Calculated properties

r2SCAN predicts that Pd12In3Sb in P4/mmm has a Fermi-level DOS including spin-orbit effects of 0.59 per eV per atom.

r2SCAN shifted to the HSE06 gap gives La3LuBeS7 in P63 a computed absorption edge offset above E_g of 0.14 eV, a threshold energy for direct absorption of 10 per micrometer of 3.57 eV, a direct contribution to the absorption coefficient at 589 nm of 0.00 per μm and a photovoltaic efficiency limit of a 0.5 μm film from direct optical transitions of 11.5 %.

r2SCAN predicts that Sc2Si9B36C in Cm has a band gap pressure coefficient of -3.0 meV/GPa, a computed V(dE_g/dV) of 0.52 eV and a bulk modulus of 173 GPa.

r2SCAN shifted to the HSE06 gap gives Gd2OSe2 in Pnma a computed absorption edge offset above E_g of 0.34 eV, a threshold energy for direct absorption of 10 per micrometer of 3.20 eV, a direct contribution to the absorption coefficient at 589 nm of 0.00 per μm and a photovoltaic efficiency limit of a 0.5 μm film from direct optical transitions of 6.4 %.

r2SCAN gives TiTaSn in I4/mmm a tin 5p occupation number per atom of 3.1 and a tin 5p band centre (filled states only, Fermi level at zero) of -2.91 eV.

r2SCAN gives CaAgGa2 in Cmcm a plasma frequency ω_p of 4.67 eV, a root-mean-square Fermi velocity of 7.62 ×10⁵ m/s, a resistivity–mean free path product (ρλ) of 18.1 ×10⁻¹⁶ Ω m², a lowest free-carrier plasma energy of 4.46 eV, a maximum plasma frequency of 4.87 eV and a product of resistivity and electron mean free path along the most favourable axis of 16.8 ×10⁻¹⁶ Ω m².

r2SCAN gives Ni6AlB3 in Cmc21 a (ρλ)_max (worst transport axis) of 20.8 ×10⁻¹⁶ Ω m².

r2SCAN predicts that Zn5Se4S in P3m1 has a bulk-to-shear modulus ratio of 2.21, a longitudinal sound velocity of 4.61 km/s, a shear wave velocity of 2.45 km/s, a Debye velocity of 2.74 km/s, a Debye temperature T_D of 290 K and a lower limit of lattice thermal conductivity of 0.67 W/m-K.

HSE06 gives K3AgCu2F9 in P-3m1 a computed minimum direct band gap of 0.69 eV.

r2SCAN + spin-orbit coupling gives Ac(OH)2Cl in P21/m a band gap E_g including spin-orbit coupling (r2SCAN) of 5.49 eV.

r2SCAN+rVV10 predicts that La2NF2 in P-3m1 has an E_form of -3.06 eV/atom.

r2SCAN predicts that Fr2YAgF6 in Fm-3m has a principal EFG component V_zz at the Fr site of 0.00 ×10²¹ V/m², a principal EFG component V_zz at the Ag site of 0.00 ×10²¹ V/m², a principal EFG component V_zz at the Y site of 0.00 ×10²¹ V/m², a principal EFG component V_zz at the F site of 2.80 ×10²¹ V/m² and an asymmetry parameter of the electric field gradient at F of 0.00.